Calculated properties

Crystal  Case  Method  Remark  +3/+2 trap level above the valence band edge of amorphous InGaZn4O7 [eV]  +3/+1 trap level above the valence band edge of amorphous InGaZn4O7 [eV]  +2/+1 trap level above the valence band edge of amorphous InGaZn4O7 [eV]
oxygen vacancy with incorporated hydrogen near the interface between amorphous HfO2 and the amorphous InGaZn4O7 beneath it  a-InGaZn4O7 side of interface 1, d = 1.8 Å  DFT-HSE06  one site in one model; one charge is only metastable; the glass itself may hold the carrier; the passivant doesn't stay bonded at the defect; includes a wider rearrangement of the stack; this method missed its lab check  2.86  2.69  2.52